First-principles data

* RuAl (110) [Pm-3m] deposited on BaZrO3 (110) [Pm-3m], coincidence cell 2: r2SCAN+rVV10 (remark: this method failed a lab check: work of separation) work of separation 1.55 J/m²
* LiCl (100) [Fm-3m] deposited on HfZrO4 (001) [P-1] [baddeleyite (001)]: r2SCAN+rVV10 work of separation 1.19 J/m², shortest distance across 1.85 Å, interface dipole -0.794 eV
* β-Ga1.75Al0.25O3/β-Ga0.5Al1.5O3 heterojunction grown on β-Ga1.75Al0.25O3(010): a dielectric-dependent hybrid + SOC (remark: this method failed a lab check: barrier for holes) hole barrier from the first layer into the second 0.178 eV
* GaP (110)–IrGe interface: r2SCAN interface energy 0.796 J/m²
* Mg3Al2SnTe8 in P-4: derived from HSE06 and from an estimate of the branch point (r2SCAN+rVV10) shifted height of the branch point above the conduction-band bottom -0.30 eV
* TiN (100) [Fm-3m]/SiC (110) [F-43m] interface: r2SCAN+rVV10 with HSE06 band edges (remark: this method failed a lab check: a barrier's change between two metals on one substrate) electron barrier 0.528 eV, hole barrier 1.70 eV
* Cu (001) coating on rutile-structured SnO2 (100): r2SCAN+rVV10 (remark: this method failed a lab check: a work of adhesion's change between two substrates) work of separation 1.39 J/m², work of adhesion (at most twice the metal's surface energy) 1.39 J/m², contact angle 108 degrees
* YGe (001) [Cmcm] deposited on MgO (100) [Fm-3m]: r2SCAN+rVV10 (remark: this method failed a lab check: work of separation) work of separation 0.651 J/m²
* P63/mmc MoSe2(0001) on P63mc MgTe(10-10): r2SCAN+rVV10 work of separation 0.218 J/m², shortest distance across 3.13 Å, interface dipole -0.499 eV
* LuPd (110) [Pm-3m] deposited on AlN (10-10) [P6_3mc]: r2SCAN+rVV10 (remark: this method failed a lab check: work of separation) work of separation 2.10 J/m²
* R3c BiAlO3(11-20) on Fm-3m PbSe(110): r2SCAN+rVV10 with HSE06 band edges valence offset (film less substrate) -2.08 eV, conduction offset (film less substrate) 1.29 eV
* Ti2ReN in R-3m: r2SCAN (remark: the crystal is unstable) energy given off on taking up solid Mg 0.10 eV per Mg atom